[DFT (PBE)] W2MoN3 [P-62m], (10-10) surface, 4.3 Å thick film: work function φ = 4.5 eV